Se + Pb system (two neutral atoms in free space), lowest electronic state found, head-on collision, vs. center-of-mass energy | scalar-relativistic Hartree-Fock (remark: not checked against measurements; lacks spin-orbit coupling, which matters here) | r_min(E = 1 eV) 1.975 angstrom | r_min(E = 3 eV) 1.887 angstrom | r_min(E = 10 eV) 1.712 angstrom | r_min(E = 30 eV) 1.485 angstrom | r_min(E = 100 eV) 1.202 angstrom
monolayer InSe on a polar monolayer of α-In2Se3-type Al2Te3, 1×1 on 1×1 cells, the polar layer strained to fit, the polar layer's dipole away from InSe, which lies on its sixfold side | rev-vdW-DF2 with spin-orbit coupling (remark: not checked against measurements) | valence band maximum at 0.22 of the way from Γ to M relative to the upper vacuum level -5.578 eV | VBM weight on layer 1 from the bottom 93 % | VBM weight on layer 2 from the bottom 7 % | EC − E_vac (vacuum above, CBM at k = Γ + 0.91(M − Γ)) -4.886 eV | contribution of layer 1 from the bottom to the conduction band minimum 94 % | contribution of layer 2 from the bottom to the conduction band minimum 6 %